First-principles data

We ran DFT (PBEsol) on wurtzite ZnO alloyed with Li and In at 8.33% and 8.33% of the cation sites, respectively (stress-free, one quasi-random Zn40Li4In4O48 cell) (remark: not checked against measurements; the gap is narrow, which makes responses unsure) and found that its thickness-mode electromechanical coupling coefficient kt² is 7.3 %.
We ran HSE06 hybrid DFT on B at the Si position paired with Cu in an interstitial position (B_Si–Cu_i) in quartz (silicon dioxide) [P3_221, No. 154] (charge -1, spin 1/2, about C2 symmetry, nucleus: O with 1 B at 1.51 Å, 1 Si at 1.61 Å and 1 Cu at 2.07 Å, 2.07 Å from the atom with the most spin, mean of 2 alike) (remark: this charge is never the stable one) and found that its principal component of A(¹⁷O) with the smallest absolute value is -9.57 MHz, its intermediate-magnitude principal value of the ¹⁷O hyperfine tensor is -9.72 MHz, its largest-magnitude principal value of the ¹⁷O hyperfine tensor is -16.1 MHz and its core correction A_1c to the ¹⁷O Fermi-contact hyperfine coupling is 1.34 MHz.
We ran r²SCAN-D4//ωB97X-D3(BJ) on the dissociation of an isolated ZrCl2(OH)2 molecule into ZrCl(OH)2 and Cl⁻ upon capture of a free electron (remark: not checked against measurements) and found that its thermochemical threshold at 0 K is 1.50 eV.
We ran r2SCAN meta-GGA on an O atom (bonded to 3 Ga; 2.91 Å from the defect) at interstitial H (charge -1; as a hydroxyl; nearest metals Ga at 2.4 Å, Ga at 2.5 Å, Ga at 2.5 Å, Ga at 2.6 Å and Ga at 2.9 Å) in a-Ga2O3 (remark: such values missed their lab check; a learned potential made the glass; metals trap two of the electrons, and in HSE06 such forms are almost never as stable as charge +1) and found that its C_Q (e²qQ/h) of ¹⁷O is 6.48 MHz and its EFG tensor asymmetry is 0.27.
We ran CCSD(T)//ωB97X-D3(BJ) on the gas-phase dissociative ionization e⁻ + AlMe2(nPr) → AlMe(nPr) + CH3⁺ + 2 e⁻ (remark: not checked against measurements) and found that its thermochemical threshold at 0 K is 13.36 eV.
We ran r²SCAN + Kubo-Greenwood on PBEsol geometries on chemical (antisite) disorder in zirconium trialuminide (Al3Zr) [I4/mmm, No. 139] (D023 structure, long-range order parameter 0.90, where 1 is ordered and 0 random, atoms at rest, averaged over directions) (remark: not checked against measurements) and found that its residual resistivity ρ_0 is 119 micro-ohm cm.
We ran r²SCAN-D4//PBE0-D3(BJ) on the gas-phase reaction ReO3(OH) → ReO3 + OH (remark: not checked against measurements) and found that its bond dissociation enthalpy, ΔH_298 is 451.0 kJ mol⁻¹.
When an O atom (bonded to 1 In, 1 Ga and 1 Zn; 3.32 Å from the defect) at interstitial H (charge -1; as H on metal; nearest metals Zn at 1.7 Å, In at 2.0 Å, Ga at 2.7 Å, In at 3.2 Å and In at 3.3 Å) in a-In–Ga–Zn–O with cation ratio In:Ga:Zn = 2:1:1 is calculated with HSE06 on r²SCAN geometries (remark: such values missed their lab check; a learned potential made the glass; usually not the lowest form at this charge), the C_Q (e²qQ/h) of ¹⁷O is 4.96 MHz.
We ran scalar-relativistic PBE0 on an isolated Te⁰–Tl⁰ atom pair (lowest electronic state found, head-on collision, by centre-of-mass energy) (remark: not checked against measurements; lacks spin-orbit coupling, which matters here) and found that its internuclear separation at closest approach for E = 1 eV is 2.084 Å, its internuclear separation at closest approach for E = 3 eV is 1.990 Å, its internuclear separation at closest approach for E = 10 eV is 1.804 Å, its internuclear separation at closest approach for E = 30 eV is 1.572 Å and its internuclear separation at closest approach for E = 100 eV is 1.292 Å.
When the gas-phase dissociative ionization e⁻ + IMe → C4H5N2 (SMILES C[N+]1=[C-][N]C=C1) + CH3⁺ + 2 e⁻ (parent molecule: 1,3-dimethylimidazol-2-ylidene) is calculated with CCSD(T)//ωB97X-D3(BJ), the thermochemical threshold at 0 K is 13.05 eV.
When the etch step *OH + *OH → *O + H2O(g) (H2O forming from OH and a neighbouring OH; once the site has reacted with 2 HBr) on uncovered amorphous HfO2 surface (1.19 nm² cell) is calculated with transition-state theory on r²SCAN+rVV10 (remark: not checked against measurements; one patch of a glass that a learned potential made; the initial surface may have a lower form; the products lie above the transition state), the lg(k/s⁻¹) for passage over the barrier at 25 °C is -7.3, the lg(k/s⁻¹) for passage over the barrier at 250 °C is 1.4 and the lg(k/s⁻¹) for passage over the barrier at 600 °C is 6.0.
We ran transition-state theory on r²SCAN+rVV10 on a single Ir adatom on Cu(110) under 3% of biaxial compression (remark: not checked against measurements; the adatom is metastable, as it's lower once it enters or rearranges the surface; the adatom is partly embedded, or the surface buckles under it) and found that its per-path rate constant for hopping in the direction with the second-lowest barrier at 25 °C is 9.1e-32 s⁻¹, its per-path rate constant for hopping in the direction with the second-lowest barrier at 100 °C is 5.6e-23 s⁻¹, its per-path rate constant for hopping in the direction with the second-lowest barrier at 250 °C is 5.9e-13 s⁻¹ and its per-path rate constant for hopping in the direction with the second-lowest barrier at 400 °C is 2.1e-07 s⁻¹.
We ran DD-RSH-CAM on F at the As position (FAs) in CuAu-ordered Ga0.5Al0.5As (an ordered alloy) and found that its maximum stable charge state, q_max is 2 e and its minimum stable charge state is -2 e.
When the gas-phase ion-pair formation e⁻ + Rh(acac) → Rh⁺ + acac⁻ + e⁻ (acac: acetylacetonato) is calculated with B2GP-PLYP-D3(BJ)//ωB97X-D3(BJ) (remark: not checked against measurements; a ground state's spin is unsure; an atom's spin-orbit lowering may be too small), the thermochemical threshold at 0 K is 7.91 eV.
We ran r²SCAN+rVV10 on Ni-substituted m-phase HfO2 (P21/c) with a Ni cation fraction of 6.25% and a compensating O-vacancy fraction of 3.12% (stress-free, one quasi-random Hf30Ni2O62 cell) and found that its effective coordination number of Ni is 5.3, its mean interatomic distance from Ni to its bonded neighbors is 2.050 Å, its effective coordination number of Hf is 6.6, its mean interatomic distance from Hf to its bonded neighbors is 2.118 Å, its effective coordination number of O is 3.4 and its mean interatomic distance from O to its bonded neighbors is 2.116 Å.
We ran PW6B95-D3(BJ)//ωB97X-D3(BJ) on the gas-phase reaction MoO2Br2 + Si(OH)(OSiH3)3 → MoO2(OSi(OSiH3)3)Br + HBr (second reactant: a molecular model of a lone silanol; surface modeled: silica) (remark: not checked against measurements) and found that its activation enthalpy ΔH‡ at 298 K for the singlet pathway from isolated reactants is 24.2 kJ mol⁻¹.
When As on B's site in BN [F-43m] (neutral) is calculated with r2SCAN meta-GGA, the arsenic–nitrogen distance for the 3 closest nitrogen neighbors is 1.82 Å, the force constant k of the As–N stretch (3 nearest N atoms) is 17.8 eV/Å², the As–N distance (4th nearest N atom) is 1.94 Å and the spring constant along the line from arsenic to the 4th closest nitrogen atom is 5.9 eV/Å².
We ran RPBE ΔSCF on r²SCAN+rVV10 geometries on a surface Ni atom (bonded to 4 Si, and to Cl and W of the adsorbate; 0.3 Å above the adsorbate-free surface's top heavy atom) beside intact adsorbed WOCl4 on bare NiSi(010), in the setting Pnma, whose b is the shortest axis (coverage 0.89 per nm²) (remark: its lab check passed, but had no case like this; the thin slab distorts; the surface is metastable, as it has a lower form; at best metastable, as a reacted form is lower) and found that its Ni 2p3/2 core-level shift with respect to the substrate line is -0.70 eV.
When gaseous CoCl2(OH2) (name: aquadichlorocobalt) is calculated with binary-encounter-Bethe (BEB) theory on Hartree-Fock orbitals with an ωB97M-V threshold (remark: not checked against measurements; Hartree-Fock's electronic state may differ from DFT's), the total electron-impact ionization cross section at 12 eV is 0.417 Å², the total electron-impact ionization cross section at 15 eV is 2.04 Å², the total electron-impact ionization cross section at 20 eV is 4.58 Å², the total electron-impact ionization cross section at 30 eV is 8.06 Å², the total electron-impact ionization cross section at 50 eV is 11.0 Å² and the total electron-impact ionization cross section at 70 eV is 11.7 Å².
We ran transition-state theory on rev-vdW-DF2//r²SCAN+rVV10 on the reaction Ru(PhEt)(Et-chd) → RuC8H12(H)* + C8H10* (addition of the surface's N-H to its Et-chd ligand and its Ru, with what it took from the surface in brackets, in which further bonds part too; Ru(PhEt)(Et-chd) = (1-ethyl-1,4-cyclohexadiene)(ethylbenzene)ruthenium) on (0001) surface of β-Si3N4 with 6.0 OH and 6.0 NH groups per square nanometre (1.50 nm² cell, gas at 10 Pa) (remark: this method missed its lab check on sticking probabilities; a higher saddle may lie on the way; a lower path may exist; a spin crossing wasn't calculated; the slab has a lower form; with estimated vibrations) and found that its log10 of the forward rate constant from the adsorbed state (s⁻¹) at 250 °C is -13.5.
We ran ωB97M-V//ωB97X-D3(BJ) on gaseous CF3COOH (name: trifluoroacetic acid) (remark: not checked against measurements; the ion is at best metastable) and found that its vertical electron detachment energy of the anion is 1.20 eV.
We ran r²SCAN-D4//ωB97X-D3(BJ) on the dissociation of an isolated TaOBr molecule into TaO and Br⁻ upon capture of a free electron (remark: not checked against measurements; a ground state's spin is unsure) and found that its thermochemical threshold at 0 K is 0.71 eV.
We ran HSE06 ΔSCF on an O atom (bonded to 3 Hf at 2.04 to 2.12 Å; 5.9 Å into the amorphous HfO2 from the interface) in a stack of HfO2 on GaAs(001) with Ga termination (remark: atoms' shifts narrowly missed their lab check; one small model of the interface) and found that its O 1s binding energy shift relative to the average inside the amorphous HfO2 is -0.37 eV.
When a Ga atom (bonded to 4 O; 3.89 Å from the defect) (the higher in coupling of 2 such) at an O vacancy holding two H (charge 0; as two H on metals; the missing O was bonded to 4 In; nearest metals In at 1.9 Å, In at 2.2 Å, In at 2.4 Å, In at 2.4 Å and Ga at 3.4 Å) in amorphous In-Ga-Zn oxide (In:Ga:Zn = 3:1:2) is calculated with r2SCAN meta-GGA (remark: such values missed their lab check; a learned potential made the glass), the ⁷¹Ga QCC (C_Q) is 21.0 MHz and the EFG tensor asymmetry is 0.86.